First-principles data

- reaction of H₃PO₄ with Ge(OH)₃–OGeH₃ (model compound for GeO₂) that cleaves the Ge–O linkage in aqueous solution, 3 extra explicit H2O, [etchant] = 1 M, associative pathway: r2SCAN-D4/SMD//B3LYP-D4 (remark: this method missed its lab check) ΔG of the reactant complex vs. separated reactants (25 °C) 9.0 kJ/mol, free energy of the Ge–O bond-forming transition state TS1 relative to the isolated reactants at 25 °C 21.4 kJ/mol, G(first intermediate, adduct) − G(separated reactants) at 25 °C 10.4 kJ/mol, ΔG of TS2 vs. separated reactants (H transfer, 25 °C) 11.7 kJ/mol, second-intermediate free energy referenced to the free reactants (adduct, 25 °C) 18.5 kJ/mol, ΔG‡ for Ge-O bond cleavage via TS3 measured from the separated reactants at 25 °C 28.8 kJ/mol
- wet chemical oxidation of the Ge-Si bond in SiGe (cluster model GeH₂(OH)-SiH₃) by HO₂⁻ in water, microsolvated by 3 additional H2O, c(etchant) = 1 mol/L, oxidation in multiple steps: ωB97M-V/C-PCM//B3LYP-D4 (remark: this method missed its lab check) ΔG of the reactant complex vs. separated reactants (25 °C) 5.4 kJ/mol, ΔG_TS1 referenced to the separate reactants (Si–O bond making and H transfer, T = 25 °C) 22.4 kJ/mol, G_rel (intermediate, scissile bond intact, 25 °C, zero at separated reactants) -2.8 kJ/mol, Gibbs energy of the second transition state relative to the separated reactants (Ge-O forms, Ge-Si breaks and O-O breaks, 25 °C) 19.8 kJ/mol, ΔG of the product complex vs. separated reactants (25 °C) -459.9 kJ/mol
- F⁻-induced Ge–Si bond scission in the SiGe model cluster GeHF₂-SiH₃ in water, 3 extra explicit H2O, [etchant] = 1 M, associative pathway: LC-ωPBE-D3(BJ)/SMD//B3LYP-D4 (remark: this method missed its lab check) ΔG of the reactant complex vs. separated reactants (25 °C) 39.3 kJ/mol, G(first intermediate, adduct) − G(separated reactants) at 25 °C 11.3 kJ/mol, Gibbs energy of the Ge–O bond-forming transition state (TS2) at 25 °C measured from the reactants at infinite separation 71.3 kJ/mol, second-intermediate free energy referenced to the free reactants (adduct, 25 °C) 70.5 kJ/mol, ΔG‡ for Ge-Si bond cleavage via TS3 measured from the separated reactants at 25 °C 165.5 kJ/mol, G_rel of intermediate 3 (bond cleaved, new substituent on the central atom, 25 °C, zero at isolated reactants) 147.1 kJ/mol
- H₃O⁺-assisted Si–C bond cleavage by HF in the low-k organosilicate cluster model Si(OSiH₃)₃-CH₃ in aqueous solution, explicit solvation by 3 extra waters, 1 molar etchant in preassociated form, associative channel: r2SCAN-D4/SMD//B3LYP-D4 (remark: this method missed its lab check) ΔG of the reactant complex vs. separated reactants (25 °C) 33.5 kJ/mol, ΔG_TS1 referenced to the separate reactants (Si–F bond making and H transfer, T = 25 °C) 93.2 kJ/mol, free energy of the adduct intermediate relative to the isolated reactants at 25 °C 79.2 kJ/mol, free energy of the second transition state (Si–C bond breaking and hydrogen transfer) relative to the isolated reactants at 25 °C 164.0 kJ/mol, ΔG of the product complex vs. separated reactants (25 °C) -71.5 kJ/mol
- the aqueous cleavage of the Si-N bond of Si(NHSiH3)F2-NHSiH3 (a cluster model of silicon nitride) by OH⁻, 3 further explicit waters, etchant at 1 mol/L, associative path: LC-ωPBE-D3(BJ)/SMD//B3LYP-D4 (remark: this method missed its lab check) ΔG of the reactant complex vs. separated reactants (25 °C) 37.3 kJ/mol, ΔG_TS1 referenced to the separate reactants (Si–O bond making and H transfer, T = 25 °C) 52.1 kJ/mol, G(first intermediate, adduct) − G(separated reactants) at 25 °C -42.4 kJ/mol, ΔG of TS2 vs. separated reactants (H transfer, 25 °C) 7.0 kJ/mol, second-intermediate free energy referenced to the free reactants (adduct, 25 °C) 5.2 kJ/mol, ΔG of the product complex vs. separated reactants (25 °C) -63.9 kJ/mol
- bond-cleaving attack of HF, accompanied by H₃PO₄, on the Si–N bond of the Si3N4 cluster model Si(NH₂)₂(OH)-NHSiH₃ in water, explicit solvation by 3 extra waters, 1 molar etchant in preassociated form, associative channel: r2SCAN-D4/SMD//B3LYP-D4 (remark: this method missed its lab check) ΔG of the reactant complex vs. separated reactants (25 °C) -5.4 kJ/mol, G(first intermediate, adduct) − G(separated reactants) at 25 °C -87.4 kJ/mol, Gibbs energy of the Si–O bond-forming transition state (TS2) at 25 °C measured from the reactants at infinite separation -55.0 kJ/mol, second-intermediate free energy referenced to the free reactants (adduct, 25 °C) -71.8 kJ/mol, Gibbs free energy change for forming the third intermediate (adduct) from the isolated reactants at 25 °C -110.9 kJ/mol, free energy of the Si–N bond-breaking transition state TS4 relative to the isolated reactants at 25 °C -88.3 kJ/mol
- rupture of the Si–N bond of SiF₃-NHSiH₃ (a model cluster for silicon nitride) by a water molecule with the aid of ethane-1,2-diamine in aqueous solution, 3 extra explicit H2O, [etchant] = 1 M, associative pathway: r2SCAN-D4/SMD//B3LYP-D4 (remark: this method missed its lab check) ΔG of the reactant complex vs. separated reactants (25 °C) 19.7 kJ/mol, G(first intermediate, adduct) − G(separated reactants) at 25 °C -12.7 kJ/mol, G(TS2, 2 H transfers) − G(separated reactants) at 25 °C -17.6 kJ/mol, second-intermediate free energy referenced to the free reactants (adduct, 25 °C) -58.3 kJ/mol, free energy of the third activated complex (H transfer) relative to the sum of the individual reactant free energies at 25 °C -17.0 kJ/mol, Gibbs free energy change for forming the third intermediate (adduct) from the isolated reactants at 25 °C -27.4 kJ/mol
- aqueous cleavage of the Si-N bond of SiCl(OH)2-NHSiH3 (a cluster model of nitride with leftover Cl) by water (helped by H3PO4), 3 extra explicit H2O, [etchant] = 1 M, associative pathway: PBE0-D3(BJ)/SMD//B3LYP-D4 (remark: this method missed its lab check) ΔG of the reactant complex vs. separated reactants (25 °C) 7.9 kJ/mol, free energy of the Si–O bond-forming transition state TS1 relative to the isolated reactants at 25 °C 45.0 kJ/mol, G(first intermediate, adduct) − G(separated reactants) at 25 °C 33.0 kJ/mol, G(TS2, 2 H transfers) − G(separated reactants) at 25 °C 39.3 kJ/mol, second-intermediate free energy referenced to the free reactants (adduct, 25 °C) -4.5 kJ/mol, ΔG‡ for Si-N bond cleavage via TS3 measured from the separated reactants at 25 °C 17.7 kJ/mol
- aqueous cleavage of the Si-O bond of SiF3-OSO2OH (a cluster model of SiO2 in sulfuric acid) by HF2⁻, 3 extra explicit H2O, [etchant] = 1 M, associative pathway: ωB97M-V/SMD//B3LYP-D4 (remark: this method missed its lab check) ΔG of the reactant complex vs. separated reactants (25 °C) -64.3 kJ/mol, G(first intermediate, adduct) − G(separated reactants) at 25 °C -110.7 kJ/mol, Gibbs energy of the Si–O bond-forming transition state (TS2) at 25 °C measured from the reactants at infinite separation -92.6 kJ/mol, second-intermediate free energy referenced to the free reactants (adduct, 25 °C) -113.5 kJ/mol, TS3 free energy relative to infinitely separated reactants (Si–O scission with 2 H transfers, T = 25 °C) -97.8 kJ/mol, ΔG of the product complex vs. separated reactants (25 °C) -146.6 kJ/mol
- aqueous hydrolysis of the silicon model compound Si(SiH₃)(OH)₂-SiH₃ at the Si-Si bond, neat H₂O, direct path not via an adduct, 3 added explicit H₂O: ωB97M-V/C-PCM//B3LYP-D4 (remark: this method missed its lab check) ΔG of the reactant complex vs. separated reactants (25 °C) 9.6 kJ/mol, first-step activation free energy measured from the separated reactants (Si–O formation with Si–Si scission and H transfer, 25 °C) 93.7 kJ/mol, G(intermediate) − G(separated reactants) at 25 °C (bond broken, new group on the center) 81.3 kJ/mol, ΔG of TS2 vs. separated reactants (H transfer, 25 °C) 81.6 kJ/mol, ΔG of the product complex vs. separated reactants (25 °C) -100.8 kJ/mol
- Si–N bond cleavage by aqueous HF₂⁻ in the silicon nitride cluster model Si(NH₂)₂F-NHSiH₃, 3 extra explicit H2O, [etchant] = 1 M, associative pathway: LC-ωPBE-D3(BJ)/SMD//B3LYP-D4 (remark: this method missed its lab check) ΔG of the reactant complex vs. separated reactants (25 °C) 26.2 kJ/mol, free energy of the Si–F bond-forming transition state TS1 relative to the isolated reactants at 25 °C 40.9 kJ/mol, G(first intermediate, adduct) − G(separated reactants) at 25 °C -32.2 kJ/mol, Gibbs energy of the Si–F bond-forming transition state (TS2) at 25 °C measured from the reactants at infinite separation 20.3 kJ/mol, second-intermediate free energy referenced to the free reactants (adduct, 25 °C) -7.5 kJ/mol, free energy of the third activated complex (H transfer) relative to the sum of the individual reactant free energies at 25 °C 7.4 kJ/mol
- aqueous-phase Ge–H bond breaking by the OH⁻ ion in GeH(GeH₃)₂-H (a molecular model of germanium), no further explicit waters, etchant at 1 mol/L, direct path with no adduct: PBE0-D3(BJ)/SMD//B3LYP-D4 (remark: this method missed its lab check; with so few waters the separated reactants lie too high, so the etchant seems too reactive) ΔG of the reactant complex vs. separated reactants (25 °C) 14.9 kJ/mol, G(intermediate) − G(separated reactants) at 25 °C (bond broken, new group on the center) 67.4 kJ/mol, ΔG of TS2 vs. separated reactants (H transfer, 25 °C) 66.4 kJ/mol, ΔG of the product complex vs. separated reactants (25 °C) 13.2 kJ/mol
- the aqueous cleavage of the Ge-Cl bond of Ge(OH)3-Cl by OH⁻, 3 further explicit waters, etchant at 1 mol/L, associative path: ωB97M-V/SMD//B3LYP-D4 (remark: this method missed its lab check) ΔG of the reactant complex vs. separated reactants (25 °C) -23.2 kJ/mol, G(first intermediate, adduct) − G(separated reactants) at 25 °C 3.6 kJ/mol, second-intermediate free energy referenced to the free reactants (adduct, 25 °C) 11.4 kJ/mol, ΔG of the product complex vs. separated reactants (25 °C) -80.4 kJ/mol
- the aqueous cleavage of the Ge-Si bond of GeH2(SiH3)-SiH3 (a cluster model of SiGe) by H3PO4, 3 further explicit waters, etchant at 1 mol/L, direct path with no adduct: ωB97M-V/SMD//B3LYP-D4 (remark: this method missed its lab check) ΔG of the reactant complex vs. separated reactants (25 °C) 30.4 kJ/mol, Gibbs energy at 25 °C of the activated complex (formation of Ge–O, rupture of Ge–Si, 3 hydrogen transfers) taking the separated reactants as zero 186.0 kJ/mol, ΔG of the product complex vs. separated reactants (25 °C) 13.5 kJ/mol
- Si–N bond cleavage by HF together with H₃O⁺ in the silicon nitride cluster model Si(NH₂)₃-NH₂ in aqueous solution, explicit solvation by 3 extra waters, 1 molar etchant in preassociated form, associative channel: DLPNO-CCSD(T)/CBS//B3LYP-D4 plus ωB97M-V/SMD solvation (remark: this method missed its lab check) ΔG of the reactant complex vs. separated reactants (25 °C) -41.4 kJ/mol, free energy of the Si–O bond-forming transition state TS1 relative to the isolated reactants at 25 °C -31.7 kJ/mol, G(first intermediate, adduct) − G(separated reactants) at 25 °C -77.7 kJ/mol, ΔG of TS2 vs. separated reactants (H transfer, 25 °C) -60.8 kJ/mol, second-intermediate free energy referenced to the free reactants (adduct, 25 °C) -103.8 kJ/mol, Gibbs free energy of TS3 (2 H transfers) relative to the separated reactants at 25 °C -89.5 kJ/mol
- aqueous cleavage of the Si-O bond of Si(CH2Cl)(OH)2-OSiH3 (a cluster model of a low-k film or a silane's monolayer) by HF2⁻, 3 extra explicit H2O, [etchant] = 1 M, associative pathway: ωB97M-V/C-PCM//B3LYP-D4 (remark: this method missed its lab check) ΔG of the reactant complex vs. separated reactants (25 °C) 9.5 kJ/mol, ΔG_TS1 referenced to the separate reactants (Si–F bond making and H transfer, T = 25 °C) 54.0 kJ/mol, free energy of the adduct intermediate relative to the isolated reactants at 25 °C 34.3 kJ/mol, Gibbs free energy of TS2 (Si–O bond cleavage with H transfer) relative to the separated reactants at 25 °C 53.0 kJ/mol, ΔG of the product complex vs. separated reactants (25 °C) 17.7 kJ/mol
- Si–N bond cleavage by aqueous OH⁻ in the silicon nitride cluster model Si(NH₂)₃-N(SiH₃)₂, 3 extra explicit H2O, [etchant] = 1 M, associative pathway: PBE0-D3(BJ)/SMD//B3LYP-D4 (remark: this method missed its lab check) ΔG of the reactant complex vs. separated reactants (25 °C) 28.5 kJ/mol, free energy of the Si–O bond-forming transition state TS1 relative to the isolated reactants at 25 °C 64.4 kJ/mol, free energy of the adduct intermediate relative to the isolated reactants at 25 °C 40.4 kJ/mol, Gibbs energy at 25 °C of the second transition state, where the silicon–nitrogen bond breaks, referenced to infinitely separated reactants 57.3 kJ/mol, ΔG of the product complex vs. separated reactants (25 °C) -20.3 kJ/mol
- the aqueous cleavage of the Si-Si bond of Si(SiH3)(OH)2-SiH3 (a cluster model of silicon) by water (helped by NH3), 3 further explicit waters, etchant at 1 mol/L, associative path: r2SCAN-D4/SMD//B3LYP-D4 (remark: this method missed its lab check) ΔG of the reactant complex vs. separated reactants (25 °C) 1.1 kJ/mol, ΔG_TS1 referenced to the separate reactants (Si–O bond making and H transfer, T = 25 °C) 43.6 kJ/mol, free energy of the adduct intermediate relative to the isolated reactants at 25 °C 37.1 kJ/mol, ΔG of the product complex vs. separated reactants (25 °C) -93.2 kJ/mol
- the aqueous cleavage of the Si-N bond of Si(NH2)3-NH2 (a cluster model of silicon nitride) by OH⁻ with N(CH3)4⁺, 3 further explicit waters, etchant at 1 mol/L, its parts already together, associative path: ωB97M-V/SMD//B3LYP-D4 (remark: this method missed its lab check) ΔG of the reactant complex vs. separated reactants (25 °C) 25.1 kJ/mol, free energy of the Si–O bond-forming transition state TS1 relative to the isolated reactants at 25 °C 65.9 kJ/mol, G(first intermediate, adduct) − G(separated reactants) at 25 °C 44.8 kJ/mol, second-intermediate free energy referenced to the free reactants (adduct, 25 °C) 13.7 kJ/mol, ΔG‡ for Si-N bond cleavage via TS3 measured from the separated reactants at 25 °C 14.0 kJ/mol, ΔG of the product complex vs. separated reactants (25 °C) -37.5 kJ/mol
- the aqueous cleavage of the Si-O bond of Si(NH2)2(OH)-OSiH3 (a cluster model of silicon oxynitride) by H3PO4, 3 further explicit waters, etchant at 1 mol/L, associative path: ωB97M-V/C-PCM//B3LYP-D4 (remark: this method missed its lab check) ΔG of the reactant complex vs. separated reactants (25 °C) -9.9 kJ/mol, free energy of TS1 with respect to the isolated reactants at 25 °C (Si–O formation with 3 H transfers) 20.8 kJ/mol, G(first intermediate, adduct) − G(separated reactants) at 25 °C -28.0 kJ/mol, G(TS2, 2 H transfers) − G(separated reactants) at 25 °C -9.4 kJ/mol, second-intermediate free energy referenced to the free reactants (adduct, 25 °C) -49.2 kJ/mol, free-energy change at 25 °C on going from the isolated reactants to the third transition state (formation of the Si-O bond) -16.1 kJ/mol
- reaction of H₂SO₄ with MoO₂(OH)–OMoO₂OH (model compound for MoO₃) that cleaves the Mo–O linkage in aqueous solution, pathway with the new ligand coordinating to the metal first, 3 additional explicit waters, preformed etchant complex at 1 mol/L: LC-ωPBE-D3(BJ)/SMD//B3LYP-D4 (remark: this method missed its lab check; includes the metal's uptake of water; the metal may hold too few waters; forms with a further bridge, which can be much lower, were left out) ΔG of the reactant complex vs. separated reactants (25 °C) 18.1 kJ/mol, free energy of the Mo–O bond-forming transition state TS1 relative to the isolated reactants at 25 °C 40.6 kJ/mol, free energy at 25 °C of the intermediate with the bond unbroken and a new non-aqua ligand on the metal centre, relative to the isolated reactants -6.8 kJ/mol, ΔG of the product complex vs. separated reactants (25 °C) 38.7 kJ/mol
- the aqueous cleavage of the Hf-O bond of Hf(OH)3-OSi(OH)3 (a cluster model of a silicate of Hf) by F⁻, 3 further explicit waters, etchant at 1 mol/L, a path on which the metal first binds the new group: PBE0-D3(BJ)/SMD//B3LYP-D4 (remark: this method missed its lab check; includes the metal's uptake of water; the metal may hold too few waters; forms with a further bridge, which can be much lower, were left out) ΔG of the reactant complex vs. separated reactants (25 °C) -18.9 kJ/mol, free energy of the Hf–F bond-forming transition state TS1 relative to the isolated reactants at 25 °C 5.1 kJ/mol, G(first intermediate) − G(separated reactants) at 25 °C (intermediate with the bond intact and a new non-water group on the metal) -59.8 kJ/mol, G(TS2, 2 H transfers) − G(separated reactants) at 25 °C -30.9 kJ/mol, G_rel of intermediate 2 after coordination of a new non-water ligand to the metal and before bond cleavage (25 °C, reference: separated reactants) -34.7 kJ/mol, ΔG‡ for Hf-O bond cleavage via TS3 measured from the separated reactants at 25 °C -15.3 kJ/mol
- reaction of H₃PO₄ with YCl₂(H₂O)–OY(OH)₂(H₂O) (model compound for Y₂O₃) that cleaves the Y–O linkage in aqueous solution, 3 additional explicit water molecules, 1 M etchant, pathway in which the metal first binds the incoming group: ωB97M-V/SMD//B3LYP-D4 (remark: this method missed its lab check; includes the metal's uptake of water; the metal may hold too few waters; forms with a further bridge, which can be much lower, were left out) ΔG of the reactant complex vs. separated reactants (25 °C) -136.4 kJ/mol, free energy of the Y–O bond-forming transition state TS1 relative to the isolated reactants at 25 °C -130.1 kJ/mol, G(first intermediate) − G(separated reactants) at 25 °C (intermediate with the bond intact and a new non-water group on the metal) -189.6 kJ/mol, ΔG of TS2 vs. separated reactants (H transfer, 25 °C) -147.5 kJ/mol, G_rel of intermediate 2 after coordination of a new non-water ligand to the metal and before bond cleavage (25 °C, reference: separated reactants) -149.4 kJ/mol, ΔG‡ for Y-O bond cleavage via TS3 measured from the separated reactants at 25 °C -141.3 kJ/mol
- splitting of Si(OSiH₃)(SiH₃)₂-SiH₃ (a cluster standing in for silicon buried under its native oxide film) at its Si-Si bond by HF₂⁻ dissolved in water, reactants plus 3 explicit H2O, etchant conc. 1 M, direct non-adduct route: r2SCAN-D4/SMD//B3LYP-D4 (remark: this method missed its lab check) ΔG of the reactant complex vs. separated reactants (25 °C) 30.7 kJ/mol, first-step activation free energy measured from the separated reactants (Si–F formation with Si–Si scission and H transfer, 25 °C) 97.1 kJ/mol, G(intermediate) − G(separated reactants) at 25 °C (bond broken, new group on the center) 79.7 kJ/mol, ΔG of the product complex vs. separated reactants (25 °C) -74.3 kJ/mol